First-principles data

Formula	Space group	Functional	Result
Ba10Bi7Sb3O30	No. 2	r²SCAN	cell volume per atom 16.1 Å³/atom
Ca3AgGa2	No. 123	r²SCAN	ε_2^inter(3 eV) 6.4; ε_2^inter(5 eV) 4.0
PdCuGa	C2/m	r²SCAN	EFG tensor eigenvalue V_zz for Pd -3.96 ×10²¹ V/m²; asymmetry parameter of the electric field gradient at Pd 0.79; magnitude of C_Q(Pd) 63.1 MHz; highest Pd NQR frequency 17.3 MHz; EFG tensor eigenvalue V_zz for Cu -1.73 ×10²¹ V/m²; asymmetry parameter of the electric field gradient at Cu 0.10
Sc4InGeN2	No. 187	r²SCAN	ε_2^inter(3 eV) 11; ε_2^inter(5 eV) 8.1
LiCmO2	No. 14	r²SCAN	Cm-site μ_spin magnitude (incl. SO coupling) 6.19 μ_B
PtTeSe	No. 156	r2SCAN+rVV10	σ_abs/V for a small spherical nanoparticle in water at λ = 400–700 nm 12 μm²/μm³; σ_abs/V for a small spherical nanoparticle in water at λ = 700–1350 nm 4.1 μm²/μm³
Sr2NiPtIn4	No. 38	r²SCAN	ε_2^inter(3 eV) 12; ε_2^inter(5 eV) 4.5
ErNiSi2	No. 63	r²SCAN	σ_abs/V for a small spherical nanoparticle in water at λ = 400–700 nm 15 μm²/μm³; σ_abs/V for a small spherical nanoparticle in water at λ = 700–1350 nm 7.7 μm²/μm³